DFT results

Within CCSD(T) at the basis limit, the insertion of SiCl2 into H3Si-SnH3 is found to have an E(TS) − E(separated reactants) for insertion of 59.07 kJ mol⁻¹, a ΔE of reaction of -141.69 kJ mol⁻¹ and a singlet-triplet energy gap ΔE_ST of the attacker of 229.32 kJ mol⁻¹.

Within CCSD(T) at the basis limit, the insertion of BF into the H3Si–SnH3 bond is found to have an E(TS) − E(separated reactants) for insertion of 100.80 kJ mol⁻¹ and a ΔE of reaction of -122.42 kJ mol⁻¹.

the insertion of BCl into the H3Si–SiH3 bond was studied in MP2 (PySCF, basis: jun-cc-pV(Q+d)Z), where its E(TS) − E(separated reactants) for insertion equals 51.61 kJ mol⁻¹.